At the HSE level, an O vacancy with added 2 F near the interface of SiO2 on Si(001) (model 2) (1.4 Å into the a-SiO2 from interface 1) (remark: one site in one model; not checked against measurements) shows a binding energy (positive if bound) relative to 2 separate atoms of interstitial F 5.4 Å into the amorphous SiO2 (Fermi level at the VBM of Si) of 5.03 eV, a binding energy (positive if bound) relative to 2 separate atoms of interstitial F 5.4 Å into the amorphous SiO2 (Fermi level at mid-gap of Si) of 3.91 eV and a binding energy (positive if bound) relative to 2 separate atoms of interstitial F 5.4 Å into the amorphous SiO2 (Fermi level at the CBM of Si) of 2.78 eV.
At the HSE06 (partly with r²SCAN force constants) + T-matrix and Boltzmann transport level, the point defect Pd_Zn in ZnO (zinc(II) oxide) (q = +1, S = 3/2, n_def = 1×10²⁰ cm⁻³, without phonon–carrier scattering, orientational average) (remark: the same calculation in r2SCAN missed its lab check on dopants that give free carriers; leaves out scattering by the defect's spin or reorientation) shows a LTC at room temperature with the defect modelled solely by its mass difference ΔM of 48.1 W/m·K.
At the rev-vdW-DF2 level, an ordered monolayer of C6H6O (R-OH → RO* + H*, R = phenyl, H* on a surface anion) on bare tetragonal SrTiO3(001), TiO2-ended (coverage 4.95 molecules nm⁻², 3 per surface cell) (remark: this kind of calculation missed its lab check; such tilts were far too large) shows an average cant angle of the tails, measured from the surface normal of 22.7 °.
According to HSE, a single aluminum vacancy near the interface of fully strained Al0.5Ga0.5N on (0001)-oriented GaN (1.6 Å into the Al0.5Ga0.5N from interface 1, the Ga face, (0001), of GaN against Al0.5Ga0.5N, at a site bonded to 4 N, Fermi level at the VBM of GaN, against fcc Al) (remark: one site in one model; a broken-symmetry spin state; a hybrid's energy for a metal is a doubtful reference; not checked against measurements) has a ΔEf, charge state +1 of 8.95 eV.
At the HSE level, a single oxygen vacancy near the interface between (100)-oriented orthorhombic HfO2 and the amorphous Al2O3 beneath it (o-HfO2, d = 2.1 Å from interface 2, 3 Hf neighbours) (remark: one site in one model; this method missed its lab check) shows an isotropic Hf-177 hyperfine coupling constant of the atom with the largest spin density, charge state -1 of -30.7 MHz.
At the HSE06 on r²SCAN geometries level, 3C-SiC (F-43m) containing 3.0×10²¹ cm⁻³ of substitutional Se_C (6.25% of the C sublattice) (neutral dopants on a regular lattice, r2SCAN cell of the dopant-free crystal, SOC off) (remark: this method missed its lab check) shows a theoretical shift in band-gap energy when the undoped host is given as many electrons, balanced by a uniform positive background charge of -0.203 eV, an optical mass of the pristine host at the same free-electron density with compensating jellium of 0.434 m_0 and a Drude plasma frequency of the pristine host with the same electron concentration and a uniform compensating background of 4.38 eV.
At the ωB97M-V/SMD//B3LYP-D4 with no outer waters level, [Ba(C6H5O2)(H2O)8]⁺(aq) (capped square antiprismatic, singlet, ligand bound by 1 phenolic O, protonated at phenolic O; ligand, in any protonation state: catecholate) shows a Wiberg index for Ba bonding to the phenolic O of the ligand of 0.06, a smallest Wiberg bond order among the Ba–OH2 bonds of 0.03 and a WBI_max(Ba–OH₂) of 0.04.
According to binary-encounter-Bethe (BEB) theory on G0W0 levels//ωB97X-D3(BJ), gaseous P(OEt)2 (name: diethoxophosphorus) (remark: not checked against measurements) has a total cross section for ionization by electron impact at 50 eV of 17.2 Å², a total cross section for ionization by electron impact at 70 eV of 18.4 Å², a total cross section for ionization by electron impact at 100 eV of 18.0 Å², a total cross section for ionization by electron impact at 200 eV of 14.5 Å², a total cross section for ionization by electron impact at 500 eV of 8.56 Å² and a total cross section for ionization by electron impact at 1000 eV of 5.20 Å².
At the r²SCAN level, the Ge dangling bond backed by Si_2Ge, with added F, in the interface region of SiO2 on a strain-relaxed Si0.75Ge0.25(001) substrate (z = 1.4 Å into Si0.75Ge0.25, with z = 0 at interface 1) (remark: one site in one model; the site was built around H, so may be tight; a lower structure may be missing; not checked against measurements) shows an Eb (>0 bound) vs. interstitial F at 7.1 Å in Si0.75Ge0.25, EF = E_VBM(Si0.75Ge0.25) of 1.55 eV, an E_bind(F) w.r.t. F_i 7.1 Å into Si0.75Ge0.25, positive if bound, EF = E_midgap of Si0.75Ge0.25 of 1.89 eV and a binding energy of F (positive for bound) referenced to the F interstitial 7.1 Å deep in Si0.75Ge0.25, EF at the conduction-band minimum of Si0.75Ge0.25 of 1.58 eV.
At the HISS level, interstitial H near the interface of amorphous Al2O3 on ZnO(11-20) (in ZnO, 5.5 Å from interface 1, +1 charge state attached to 1 O, -1 charge state attached to 3 Zn) (remark: one site in one model; a metastable level in HSE06; the same calculation in HSE06 missed its lab check) shows a thermodynamic charge-state transition energy (0/-1) from the valence band top of ZnO of 2.63 eV.
According to HSE, an O atom (bonded to 1 H at 0.99 Å and 2 Al at 1.77 to 1.99 Å; bonded to the added H; 4.1 Å into the amorphous Al2O3 from the interface) at an O vacancy with added H (charge +3; 3.4 Å into the amorphous Al2O3 from the interface) in a stack of amorphous Al2O3 film on amorphous InGaZnO4 (remark: one small model of the interface; includes a wider rearrangement of the stack; atoms move off their sites; the passivant doesn't stay bonded at the defect) has a net charge on O from ground-state IAO population analysis of -0.80 e.
According to RPBE, a lone Al atom adsorbed on Ir(111) with both in-plane lattice constants expanded by 1.5% (remark: not checked against measurements) has an activation energy for adatom hopping along the easiest direction of 0.269 eV.
At the DD-RSH-CAM level, Br on Te's site in ZnTe (F-43m) (remark: this method missed its lab check) shows a q_max (stable charge states) of 1 e and a minimum stable charge q_min of -1 e.
According to rev-vdW-DF2, CH3CHCH3* → CH3CCH3* + H* on the Al-terminated NiAl(100) surface has a C–H distance in the transition state, breaking bond of 2.07 Å, a ν_imag of the transition state (magnitude, slab frozen) of 550 cm-1, a net Bader charge of the adsorbate at the transition state of -1.23 e and a zero-point energy correction to the forward activation energy of -0.20 eV.
At the HSE06 (partly with r²SCAN force constants) + T-matrix and Boltzmann transport level, a substitutional Mn impurity at the C site in 4H-SiC (4H, C(k) site, q = +1, 2 unpaired electrons, off-center Mn resembling an interstitial-vacancy pair, phonon-carrier scattering neglected, defect concentration 1×10²⁰ cm⁻³) (remark: the same calculation in r2SCAN missed its lab check on dopants that give free carriers; the defect's scattering is probably a little low; leaves out scattering by the defect's spin or reorientation; from a small supercell, whose images affect the defect strongly) shows a mean defect scattering rate of 2 THz phonons of 0.71 ns⁻¹, a mean defect scattering rate of 3 THz phonons of 5.5 ns⁻¹, a mean defect scattering rate of 4 THz phonons of 59 ns⁻¹, a mean defect scattering rate of 6 THz phonons of 180 ns⁻¹, a mean defect scattering rate of 8 THz phonons of 200 ns⁻¹ and a mean defect scattering rate of 12 THz phonons of 150 ns⁻¹.
At the HSE06//r²SCAN+rVV10 level, the removal of one surface atom as SiF(g) on silicon (111) surface, initially bare with a (2×2) adatom and rest-atom structure, with 3.9 × 10¹⁴ F atoms/cm² adsorbed (surface unit cell of 1.53 nm²) (remark: not checked against measurements; an upper bound) shows an energy cost of removal at the easiest site found, with any ligands abstracted from the surface of 4.28 eV.
According to PBEsol ΔSCF on r²SCAN+rVV10 geometries, a surface Cu atom (bonded to 9 Cu, and to W of the adsorbate; 0.3 Å below the adsorbate-free surface's top heavy atom) beside the adsorbed product of the step WCl5 → WCl4* + Cl* on clean (111) surface of copper (coverage 1.14 × 10¹⁴ cm⁻²) (remark: its lab check passed, but had no case like this; may be in another magnetic state; the product may have lower forms) has a BE(Cu 2p3/2) relative to the Fermi edge with single-line experimental calibration of 933.09 eV and a XPS chemical shift of Cu 2p3/2 from the substrate component of 0.28 eV.
According to DLPNO-CCSD(T)/CBS//B3LYP-D4 plus ωB97M-V/SMD solvation with no outer waters, the aqueous equilibrium [Ge(OH)6]²⁻ + C2H5NO2 ⇌ [Ge(C2H3NO2)(OH)4]²⁻ + 2 H2O (ligand, in any protonation state: acetohydroxamate) (remark: not checked against measurements, and ωB97M-V/SMD's mean absolute error on binding constants is 9.3 log units) has a log_10 K (25 °C) of 12.8.
According to r²SCAN, N at the Σ3 (112)[1-10] symmetric tilt grain boundary (coherent twin) in bcc W (interstitial, 2.71 solute atoms per nm²) has a minimum N–W separation of 2.03 Å, a nitrogen solute charge by Bader partitioning of -1.66 e and a normal expansion relative to the clean grain boundary of 0.10 Å.
According to rev-vdW-DF2, a 6-atom Sn cluster on monolayer 1T-HfS2 (lowest form found, unreacted with the surface) (remark: the same calculation in r2SCAN+rVV10 missed its lab check; the program warned about an electronic state) has a binding energy per atom relative to free atoms (positive = bound) of 2.78 eV.
According to r²SCAN+rVV10, the band of the O-H stretch of weakly hydrogen-bonded OH bonded to Si (the higher in wavenumber of 2 such; 2 modes per cell) at the reacting site before the step O-SiMe3* + BCl3 → O-BCl2* + SiMe3Cl (earlier: SiMe3(NMe2) binds at O-H and loses NMe2 as HNMe2) on hydroxylated (101) face of α-cristobalite SiO2 with 4.9 OH nm⁻² present as single silanols (1.6 nm² supercell) has a ⟨d⟩ of the stretching bonds of 0.965 Å, a longitudinal Cartesian force constant between the bonded atoms of 48.6 eV/Å² and a H···O H-bond distance of 2.42 Å.
According to r²SCAN, an ordered substitutional alloy with Sc occupying 1/8 of the Ga sites in GaN (gallium(III) nitride) (P63mc, no. 186) (wurtzite, charge-neutral Ga7ScN8 supercell, space group P3m1, uniaxial tension along [0001], other stress components relaxed) has a stored elastic energy at 1% elongation of 1.0 meV/atom, a stored elastic energy at 2.5% elongation of 6.6 meV/atom, a stored elastic energy at 5% elongation of 26.3 meV/atom, a stored elastic energy at 7.5% elongation of 58.1 meV/atom, a stored elastic energy at 10% elongation of 100.6 meV/atom and a stored elastic energy at 12.5% elongation of 150.8 meV/atom.
At the ωB97X-D3(BJ) level, gaseous BClI2 shows an electric dipole magnitude of 0.09 D.
At the ωB97M-V//ωB97X-D3(BJ) level, the protonolysis reaction SiH2ClOH(g) + H2O(g) → SiH2(OH)2(g) + HCl(g) shows a ΔH of reaction at 298 K of -6.9 kJ/mol, a Gibbs free energy of the products relative to the reactants at 100 °C and 1 bar of -1.6 kJ/mol, a Gibbs free energy of the products relative to the reactants at 200 °C and 1 bar of -0.3 kJ/mol, a Gibbs free energy of the products relative to the reactants at 300 °C and 1 bar of 0.9 kJ/mol and a Gibbs free energy of the products relative to the reactants at 400 °C and 1 bar of 2.0 kJ/mol.
At the r²SCAN level, a Ga atom (bonded to 4 O; 3.70 Å from the defect) at an O vacancy (charge 0; the missing O was bonded to 2 In and 1 Ga; nearest metals Ga at 1.5 Å, In at 1.7 Å, In at 2.2 Å, Ga at 3.3 Å and Ga at 3.5 Å) in amorphous mixed oxide of indium, gallium and zinc in the atomic proportions 1:1:2 (remark: not checked against measurements; a learned potential made the glass; with the core hole its sign may differ) shows a Ga 1s binding energy shift in the initial-state approximation, relative to the Ga mean in the pristine film of 0.25 eV and an initial-state ΔBE(Ga 1s) vs. the same atom without the defect of -0.11 eV.
According to B3LYP-D4/C-PCM, the third transition state in the aqueous cleavage of the Si-O bond of Si(NH2)3-OSiH3 (a cluster model of silicon oxynitride) by H2F3⁻ (3 further explicit waters, etchant at 1 mol/L, associative path; at this point: Si-O forms and H transfer) has a distance between the central Si and the leaving O of 1.685 Å, a magnitude of the imaginary frequency ν‡ of 74 cm-1, an internuclear distance of the nascent Si–O bond of 2.644 Å and a bond angle between the attacking and departing groups of 172 °.
According to r²SCAN, InAs (F-43m) with Hg on 6.25% of the In sites (1.1×10²¹ cm⁻³) (periodic array of neutral dopants, at the undoped r2SCAN+rVV10 lattice, no spin-orbit coupling) (remark: not checked against measurements) has an EF depth below EV (undoped host in the RBA, same hole density p) of 0.282 eV and a rigid-band density of states at the Fermi level of the undoped host at the same hole concentration of 6.3e+21 per eV per cm³.
According to r²SCAN+rVV10, Sn(NMe2)4 adsorbed on bare bixbyite Y2O3(111) (0.52 intact molecules per nm²) has a distortion energy of the surface on adsorption of 0.79 eV, an adsorbate contribution to the deformation energy of 1.99 eV, an interaction energy between the deformed adsorbate and the deformed surface of -5.65 eV and a non-local dispersion part of the adsorption energy of -0.95 eV.
According to r²SCAN ΔSCF on r²SCAN+rVV10 geometries, a surface O atom (bonded to H and 2 Al, and to Ta of the adsorbate; donating 2 H bonds to O; 0.1 Å above the adsorbate-free surface's top heavy atom; one of 2 alike) beside the adsorbed product of the step O-H* + Ta(NtBu)(NEt2)3 → O-Ta(NtBu)(NEt2)2* + HNEt2 on hydroxylated α-Al2O3 (0001) facet with bridge-bonded OH at a surface concentration of 15.3/nm² (coverage 0.73 × 10¹⁴ cm⁻²) (remark: its lab check passed, but had no case like this; the product may have lower forms) has an O 1s core-level binding energy (CLBE, from the surface's pre-adsorption vacuum level, aligned to one measured peak) of 535.76 eV, a XPS chemical shift of O 1s from the substrate component of 1.52 eV, an O 1s core-level shift excluding final-state screening, relative to the same line of the substrate of 1.14 eV and a screening component of the substrate-referenced oxygen 1s binding-energy shift of 0.38 eV.
At the rev-vdW-DF2 level, an ordered monolayer of the carboxylic acid C5H10O2 (R-COOH → RCOO* + H*, R = butyl, H* on a surface anion) on bare anatase TiO2(101) (3.45 molecules per nm², 2 per cell) (remark: this kind of calculation missed its lab check; such tilts were far too large) shows an average cant angle of the tails, measured from the surface normal of 78 °.
At the ωB97X-D3(BJ) level, the gas-phase abstraction AlH(CH3)2 + O → AlH(CH2)(CH3) + OH shows a C–H bond distance (reacting bond, first reactant) of 1.11 Å, a Mayer bond order (MBO) of the reactive C–H bond in the first reactant of 0.93, a Hirshfeld partial charge on the Al atom of the first reactant of 0.55 e and a reaction-centre C charge in the first reactant by Hirshfeld partitioning of -0.32 e.
At the rev-vdW-DF2//r²SCAN+rVV10 level, the reaction Hf* + 4 F* → Hf vacancy + HfF4(g) at a top Hf atom (originally bonded to 6 F) on (-111) HfF4 (surface unit cell of 1.78 nm²) (remark: not checked against measurements) shows a desorption energy (E_des) of the etch product of 2.35 eV.